Simulation summary

Y8Ge5Se (space group I-4) was studied in r²SCAN, where its states at the Fermi level per eV per atom of its element (Y 4d) equals 0.88, its states at the Fermi level per eV per atom of its element (Ge 4s) equals 0.006, its states at the Fermi level per eV per atom of its element (Ge 4p) equals 0.090 and its states at the Fermi level per eV per atom of its element (Se 4p) equals 0.049.
Within r²SCAN, Cs₃Cr₂O₈H (space group C2/m) is found to have a quadrupole coupling size (H) of 0.035 MHz and a highest NQR line (H) of 0.028 MHz.
Ba₂BiPaO₆ (space group Fm-3m) was studied in r2SCAN shifted to the HSE06 gap, where its onset of direct absorption at 10 per μm equals 4.78 eV, its direct absorption at 589 nm equals 0.00 per μm and its efficiency of an ideal solar cell 0.5 μm thick by direct absorption equals 0.0 %.
Within r²SCAN, EuSi2 (space group P6/mmm) is found to have a unscreened plasma energy of free electrons of 3.28 eV, a least unscreened plasma energy over polarisations of 2.52 eV, a lowest plasmon of 14.64 eV, a plasmonic quality −ε1/ε2 at 633 nm of 0.91, a sunlight absorbed by an opaque piece of 36 % and a daylight through a 10 nm film of 32 %.
Within r²SCAN, NiRuGe₄ (space group I4/mcm) is found to have a nearest neighbours (Ge–Ge) of 2.53 Å, a nearest neighbours (Ru–Ge) of 2.57 Å and a nearest neighbours (Ni–Ge) of 2.59 Å.
LaSc₄Pd₅ (space group P4/mmm) was studied in r²SCAN, where its energy of formation equals -0.9 eV/atom.
Within r²SCAN, TmAu₂ (space group I4/mmm) is found to have an elastic constant (C11) of 150 GPa, an elastic constant (C12) of 99.5 GPa, an elastic constant (C13) of 86.2 GPa, an elastic constant (C33) of 228 GPa, an elastic constant (C44) of 40.9 GPa and an elastic constant (C66) of 80.1 GPa.
Ba6GaBr5 (space group C2/m) was studied in r2SCAN+rVV10, where its colour CIELAB (L*) equals 60, its colour CIELAB (a*) equals 3, its colour CIELAB (b*) equals 23 and its colour CIELAB (C*) equals 23.
Within r2SCAN+rVV10, C₃₂H₂₄Br₄N₈O₁₀Zn (space group P-1) is found to have a mean Bader charge (Zn) of 1.39 e, a mean Bader charge (C) of 0.39 e, a mean Bader charge (O) of -1.23 e, a mean Bader charge (N) of -1.03 e, a mean Bader charge (H) of 0.27 e and a mean Bader charge (Br) of -0.02 e.
ordered Ba₀.₅Ca₀.₅Au₅ (space group Pmmm) was studied in r²SCAN, where its mean Bader charge (Ba) equals 1.41 e, its mean Bader charge (Ca) equals 1.53 e and its mean Bader charge (Au) equals -0.29 e.
Y₃NiRu (space group Pmmn) was studied in r²SCAN, where its resistivity times mean free path along worst axis equals 25.8 ×10⁻¹⁶ Ω m².
Sc₅Ni₂RhIn₂ (space group P4/mbm) was studied in r²SCAN, where its interband ε2 (3 eV) equals 13 and its interband ε2 (5 eV) equals 9.0.